DFT results

At the PBEsol (partly with r2SCAN force constants) + T-matrix and Boltzmann transport level, a H interstitial in 4H-SiC (4H structure, charge state +1, electron-phonon scattering not included, defect density 1e20 cm^-3) (remark: the same calculation in r2SCAN missed its lab check on dopants that give free carriers; the defect's scattering is probably a little low; rough, as an atom is too loosely held to be harmonic; rough, as it relaxed to another structure than r2SCAN's; that move may be an artifact of one k-point; rough, as its distortion may be an artifact of one k-point) shows a κL (⊥ c, 300 K) of 303 W m-1 K-1 and a lattice thermal conductivity along the c axis at 300 K of 270 W m-1 K-1.